{"compound": "P-3m1 Ge2Sb2Te5(0001) on R-3m YOF(0001)", "method": "r²SCAN+rVV10", "interfacial work of separation [J/m²]": 0.235, "shortest distance across the interface [Å]": 3.19, "interfacial dipole shift [eV]": 0.191}
{"compound": "1L-PtTeS/1L-MoSeS", "method": "r²SCAN+rVV10", "binding energy per unit area [meV Å⁻²]": 16.5, "interface spacing [Å]": 3.25, "dipole-induced potential step at the interface [eV]": 0.114}
{"compound": "CaHf/a-Al₂O₃ interface", "method": "r2SCAN", "remark": "a learned potential made the glass", "separated-electrode WF [eV]": 2.77, "W_sep (unrelaxed) [J/m²]": 2.60}
{"compound": "BaNbO₃(110) (Pm-3m) grown on Hf₃Si₂(110) (P4/mbm)", "method": "r²SCAN+rVV10", "interfacial work of separation [J/m²]": 2.67, "shortest distance across the interface [Å]": 2.03, "work function difference (BaNbO₃ minus Hf₃Si₂) [eV]": -1.04}
{"compound": "GaN(110) (F-43m) on KF(100) (Fm-3m)", "method": "r²SCAN+rVV10 with HSE06 band edges", "valence band offset Ev(GaN) − Ev(KF) [eV]": 3.64, "conduction band offset Ec(GaN) − Ec(KF) [eV]": -1.75}
{"compound": "SrCl₂(111) (Fm-3m) on WSe₂(0001) (P6₃/mmc)", "method": "r²SCAN+rVV10 with HSE06 band edges", "valence band offset Ev(SrCl₂) − Ev(WSe₂) [eV]": -2.86, "conduction band offset Ec(SrCl₂) − Ec(WSe₂) [eV]": 2.37}
{"compound": "Ba₂CuO₂Se", "space_group": "P4/mmm, tetragonal", "method": "r2SCAN", "volume [A^3/atom]": 20}
{"compound": "Zn0.375Cd0.625Se/Zn0.4375Cd0.4375Mg0.125Se on InP(001)", "method": "HSE06 with spin–orbit coupling", "conduction band offset Ec(Zn₀.₄₃₇₅Cd₀.₄₃₇₅Mg₀.₁₂₅Se) − Ec(Zn₀.₃₇₅Cd₀.₆₂₅Se) [eV]": 0.198, "valence band offset Ev(Zn₀.₃₇₅Cd₀.₆₂₅Se) − Ev(Zn₀.₄₃₇₅Cd₀.₄₃₇₅Mg₀.₁₂₅Se) [eV]": 0.119, "calculated bandgap of Zn₀.₃₇₅Cd₀.₆₂₅Se [eV]": 1.62, "calculated bandgap of Zn₀.₄₃₇₅Cd₀.₄₃₇₅Mg₀.₁₂₅Se [eV]": 1.94}